Computed values

Q: What does r²SCAN+U give for Sr3CoRuO6 (space group C2/c)?
A: The average volume per atom is 13.6 A^3/atom.